trigonal In2GaBi3 (space group P3m1, No. 156) by PET-OMAD-S (machine-learned potential) → volume 35.8 Å³ per atom
tetragonal AgTe2Se (space group I4/mmm, No. 139), -4.5% strain applied along the [001] axis by SevenNet-l3i5 (machine-learned potential) → volume 25.9 Å³ per atom